Simulation summary

formula, symmetry, case, theory, remark, result, measured
SrTiO3, R3m, "Bi substituting for Ti, 1 in 7", revPBE, -, net spin moment of the cell 1 μB; largest spin moment on one atom 0.172 μB, -
rhombohedral Al2TeSe, R3m, "2D slab, 4L", LDA+SOC, doubtful, ionization potential 5.26 eV, -
orthorhombic gallium aluminum phosphide GaAl2P3 (010), Imm2, 5.8 Å slab, PBEsol, -, mean distance to the nearest neighbour 2.343 Å; distance between the film's outermost nuclei 4.263 Å; shortest distance between two atoms 2.325 Å, -
hexagonal tantalum niobium nitride Ta2Nb3N5, P-6m2, "neutral Nb vacancy (site 1 of 2), supercell size: 40 atoms, reference: pure elements", PET-OMAD-S (machine-learned potential), -, defect formation energy 2.87 eV, -
TaMoN2, P-3m1, "neutral Ta vacancy, 36-atom cell", PBE, -, density of states within about 0.4 eV of the Fermi level 0.334 states/eV per atom, -
monoclinic Si3CGe2, Cm, -, r2SCAN, -, density of states within about 0.4 eV of the Fermi level 0.068 states/eV per atom, -
monoclinic Ru2GeSi, P21, -, PET-MAD-S 1.6+D3(BJ) (machine-learned potential), -, bulk modulus 157 GPa, -
rock salt rubidium chloride (001), Fm-3m, 9.8 Å slab, HSE06, -, theoretical smallest direct gap 5.959 eV, "bulk RbCl (NaCl structure, Fm-3m): band gap = 8.5 eV"
NbFe6Ge6, P6/mmm, "(10-11) surface, 3.8 Å film", PBE, -, mean distance to the nearest neighbour 2.407 Å; distance between the film's outermost nuclei 4.415 Å; shortest distance between two atoms 2.356 Å, -
rhombohedral barium strontium platinum antimonide Ba2SrPt3Sb3 (10-10), R32, 9.1 Å slab, PBEsol, -, work function 3.44 eV, -
trigonal TiSSe, P3m1, "2D slab, 2L", vdW-DF, -, density of states within about 0.2 eV of the Fermi level 0.220 states/eV per atom, -
AlBNP, R3m, "neutral N vacancy, 28-atom cell, from the pure elements", optB88-vdW, doubtful: it includes the strain energy of another functional's geometry, defect formation energy 5.49 eV, -